Computed values

formula	space group	system	theory	remark	result	expt.
KNaAl2Te4	I422	-	r2SCAN, of the electrons alone, at long wavelengths	-	birefringence 0.289; index of refraction 2.473	-
CaCdPb2	P4/mmm	wavelength: 633, thickness: 10	GGA-PBEsol	-	chroma C* 1; solar absorptance of a flat surface 24 %; visible light transmittance of a film 10 nm thick 26 %; photon-energy span of the hyperbolic band 0.00 eV; reflectivity difference ΔR between polarisations at λ = 633 nm 6 points	-
NaBa2TcH6	R3m	-	a learned potential, which relaxed it where DFT didn't	-	average atomic volume at the MLIP-relaxed geometry 15.56 A^3/atom; formation energy after relaxation with a machine-learned potential only -0.309 eV per atom; energy above the hull after geometry optimization with a machine-learning force field alone 150 meV atom⁻¹	-
Ba2CaI3Br3	P-62m	-	r2SCAN+rVV10	-	ΔH_f -2.23 eV per atom	-
lead iodide	Pnma	-	r2SCAN+rVV10	-	density 6.61 g/cm³; ΔE vs. competing phases 24 meV atom⁻¹; cohesive energy (E_coh) 2.71 eV per atom	PbI2 (P-3m1): cohesive energy = 1.97 eV per atom; PbI2 (hexagonal (brucite type), P-3m1): density = 6.16 g/cm³
InGaTe2	R3m	-	an independent-particle absorption spectrum (r2SCAN, shifted to HSE06's gap)	by direct transitions alone, 0.38 eV above the indirect gap	threshold energy hν for an absorption coefficient of 1 per micron 0.99 eV	-
ScSn2SbO8	P2	-	r²SCAN	-	density 6.27 g/cm³; ΔE vs. competing phases 18 meV atom⁻¹; cohesive energy (E_coh) 5.18 eV per atom	-
Ga2Sb2Te5	P3m1	-	HSE06	-	computed smallest direct band-gap energy E_g,dir 0.70 eV	-
Rb2Nb4O5F2	I4/mmm	-	anisotropic Eliashberg theory in r2SCAN	-	anisotropic Eliashberg T_c (r2SCAN) 0.0 K	-
ZnIn2Br4	P21	-	r2SCAN+rVV10	-	density 4.62 g/cm³; ΔE vs. competing phases 9 meV atom⁻¹; cohesive energy (E_coh) 2.69 eV per atom	-
Ag2ZnSiS4	Pc	temperature: 300, bands: hse06, carriers: holes, doping: 19	r2SCAN's bands fitted to HSE06's (with spin-orbit coupling)	-	SOC-included HSE06 gap of the input bands 2.92 eV	-
Be7NbO9F	P2	-	a learned potential, harmonic, on a structure that the potential relaxed and DFT didn't	-	lowest zone-center optical phonon frequency (MLIP, imaginary shown as negative) 71 1/cm; ω_max(Γ) (MLIP, no LO-TO splitting) 1082 1/cm; lowest vibrational wavenumber among modes that double the unit cell (machine-learned force field, negative when imaginary) 40 1/cm; MLIP minimum phonon frequency ω_min (negative if imaginary, otherwise 0) 0 1/cm; maximum phonon frequency (machine-learning potential) 1137 1/cm; average phonon frequency from a machine-learning interatomic potential 576 1/cm	-
Hf5H3	R-3m	-	r2SCAN, from the Fermi surface	-	average unscreened plasma frequency 3.34 eV	-
YHI2	P63/mmc	-	derived from HSE06 and from r2SCAN's bands with HSE06's correction to the gap (with spin-orbit coupling)	-	bandgap calculated with spin–orbit coupling (SOC) 3.50 eV	-
LaIr2Si2	I4/mmm	-	GGA-PBEsol	-	electron-phonon resistivity at room temperature along the direction of highest conductivity 12.96 μΩ·cm; resistivity anisotropy ρ_max/ρ_min 2.59; phonon-limited electrical resistivity at 77 K from the Ziman formula 3.16 μΩ·cm; phonon-limited TCR at room temperature 0.38 % per K; electron momentum relaxation time at room temperature (Drude model) 13.9 fs; unscreened plasma energy ħω_p calculated with the PBEsol functional 4.01 eV	-
Cu2OF2	C2/c	-	r²SCAN	-	net magnetization 0.00 μ_B/atom	-
magnesium bromide	P-3m1	-	r²SCAN	-	m_h* along the heaviest direction 4.03 m_0; energy separation between the highest and second-highest valence bands at the VBM k-point 0.19 eV; minimum energy separation to the next conduction band for states near the CBM 1.42 eV; smallest energy separation to the next band among states near the valence band maximum 0.09 eV; r²SCAN mean in-plane hole mass 4.03 m_0	-
NbBr2F2	Immm	-	r2SCAN+D4	-	net magnetization 0.00 μ_B/atom	-
Zr2PPo	R-3m	-	GGA-PBEsol	-	ΔH_f -1.06 eV per atom	-
chalcopyrite magnesium silicon arsenide	-	-	r2SCAN+rVV10	without LO-TO splitting	highest phonon wavenumber at q = 0 (without LO–TO splitting) 396 1/cm	-
ZnCl2	P42/nmc	-	r²SCAN	-	optical dielectric constant 2.99	-
CdI3	Pmmn	-	r2SCAN+D4	-	net magnetization 0.00 μ_B/atom	-
LaAu3In4	R-3m	-	r²SCAN	-	V/N 25.4 A^3/atom	-
NiSiS	Pca21	-	r²SCAN	-	optical dielectric constant 19.16; min. optical phonon freq. 165 1/cm; highest optical phonon frequency for q → 0 including the nonanalytic term 474 1/cm; largest principal refractive index 4.40; mean Born dynamical charge on Ni -2.44 e	-